DFT results

Formula & System & Method & Remark & Result \\
\hline
α-cristobalite SiO2(101) surface with 4.9 single silanol groups per nm² & band of the Zn-O stretch of O bonded to Hf and Zn (one mode per cell) at the reacting site after the step Zn-O-H* + Hf(NMe2)4 → Zn-O-Hf(NMe2)3* + HNMe2 (earlier: ZnMe2 binds at O-H and loses Me as CH4, then H2O replaces the grafted group's Me with OH, releasing CH4), 1.6 nm² cell & r2SCAN+rVV10 & not checked against measurements; the product may have lower forms & integrated IR absorption intensity per cell, polarised along the surface normal 27 km/mol \\
amorphous HfO2 surface with F at an areal density of 6.7 atoms/nm² & surface Hf atom (bonded to 7 O, and to O of the adsorbate; 4.6 Å below the adsorbate-free surface's top heavy atom) beside reacted HCOOH (split into CHO2 (on Hf) and H (on O)), coverage 0.84 per nm² & HSE06 ΔSCF on r2SCAN+rVV10 geometries & its lab check passed, but had no case like this; one small patch, and a learned potential made the glass; the surface is metastable, as it has a lower form; other products may be lower; less sure for a transition metal in a compound & XPS chemical shift of Hf 4f7/2 from the substrate component -0.18 eV \\